With r²SCAN, we obtain for a Hg-on-Au substitution in FrAuSe (Cmcm) (12.5% Hg) a lattice parameter a of 7.398 Å, a cell length b of 8.910 Å, a cell parameter along the c axis of 7.130 Å, an average nearest-neighbor distance at the 2-coordinate dopant site of 2.803 Å and a relative change in mean atomic volume of 1.201 %.

Calculations on the neutral O interstitial in MgLaScIn (F-43m) (32-atom cell) with PBEsol yield an electronic density of states near the Fermi level (within about 0.4 eV) of 0.739 states/eV per atom.